{"formula": "In5AlGa4P4Sb6", "sg": "Cm, monoclinic", "xc": "PBEsol", "mixing energy relative to Ga2Al3P2Sb3 and Ga2In3P2Sb3 in the R3m structure [meV atom⁻¹]": -0.603}